Simulation summary

Calculations on a full inhibitor layer of aniline (bound by aniline + OH* → C6H6N* + H2O) on amorphous SiO2 with 4.1 OH per nm² (1.45 nm² cell, 3.4 molecules per nm²) with optB88-vdW//r2SCAN+rVV10 (remark: r2SCAN+rVV10 missed its lab check on layers' densities and losses; one patch of a glass that a learned potential made; the full layer is unfavourable at 200 °C and 100 Pa; the slab has a lower form; this layer may not form) yield a mean energy of reaction per molecule of 0.03 eV and a re-adsorption reaction energy of the least strongly bound molecule of 0.12 eV.
Calculations on a full inhibitor layer of bis(dimethylamino)dimethylsilane (bound by SiMe2(NMe2)2 → SiC6H17N2* + ½ H2) on clean ruthenium (0001) surface (1.57 nm² slab cell, inhibitor loading 1.9 molecules/nm²) with RPBE//r2SCAN+rVV10 (remark: r2SCAN+rVV10 missed its lab check on layers' densities and losses) yield a mean energy of reaction per molecule of 1.39 eV and a re-adsorption reaction energy of the least strongly bound molecule of 1.59 eV.
Calculations on a full inhibitor layer of trimethoxy(propyl)silane (bound by Si(nPr)(OMe)3 + H* → SiC5H13O2* + CH4O) on amorphous HfO2 film surface with an areal OH density of 6.7/nm² (1.19 nm² slab cell, inhibitor loading 2.5 molecules/nm²) with optB88-vdW//r2SCAN+rVV10 (remark: r2SCAN+rVV10 missed its lab check on layers' densities and losses; one patch of a glass that a learned potential made) yield a mean energy of reaction per molecule of -0.98 eV and a re-adsorption reaction energy of the least strongly bound molecule of -0.69 eV.
With RPBE//r2SCAN+rVV10, we obtain for a full inhibitor layer of thiophene (bound by thiophene → C4H3S* + ½ H2) on pristine (100) surface of TiN (1.78 nm² slab cell, inhibitor loading 3.9 molecules/nm²) (remark: r2SCAN+rVV10 missed its lab check on layers' densities and losses; its electronic state is in doubt; this layer may not form) a mean energy of reaction per molecule of 0.73 eV and a re-adsorption reaction energy of the least strongly bound molecule of 1.04 eV.
With HSE06-D3(BJ)//r2SCAN+rVV10, we obtain for a full inhibitor layer of butanethiol (bound by BuSH → C4H9S* + H*, opening a bond of the surface) on amorphous Si3N4 with 4.3 F and 4.3 NH per nm² (1.16 nm² cell, 1.7 molecules per nm²) (remark: r2SCAN+rVV10 missed its lab check on layers' densities and losses; one patch of a glass that a learned potential made; sensitive to the site; the slab has a lower form; this layer may not form) a mean energy of reaction per molecule of -1.48 eV and a re-adsorption reaction energy of the least strongly bound molecule of -1.19 eV.
With r2SCAN+rVV10, we obtain for a full inhibitor layer of FC6H4NH2 (bound by FC6H4NH2 + OH* → C6H5NF* + H2O) on amorphous Al2O3 film surface with an areal OH density of 7.2/nm² (1.11 nm² slab cell, inhibitor loading 3.6 molecules/nm²) (remark: this method missed its lab check on layers' densities and losses; one patch of a glass that a learned potential made; the full layer is unfavourable at 200 °C and 100 Pa; the slab has a lower form) a mean energy of reaction per molecule of 0.16 eV and a re-adsorption reaction energy of the least strongly bound molecule of 0.34 eV.
Calculations on a full inhibitor layer of (dimethylamino)trimethylsilane (bound by SiMe3(NMe2) → SiC3H9* + C2H6N*) on bare C54-phase TiSi2(001) (1.57 nm² slab cell, inhibitor loading 1.3 molecules/nm²) with RPBE//r2SCAN+rVV10 (remark: r2SCAN+rVV10 missed its lab check on layers' densities and losses; the slab has a lower form) yield a mean energy of reaction per molecule of 0.35 eV and a re-adsorption reaction energy of the least strongly bound molecule of 0.41 eV.
Calculations on a full inhibitor layer of benzotriazole (bound by benzotriazole → C6H5N3*) on clean tungsten (110) surface (1.48 nm² slab cell, inhibitor loading 2.0 molecules/nm²) with RPBE//r2SCAN+rVV10 (remark: r2SCAN+rVV10 missed its lab check on layers' densities and losses; sensitive to the site) yield a mean energy of reaction per molecule of -2.76 eV and a re-adsorption reaction energy of the least strongly bound molecule of -2.02 eV.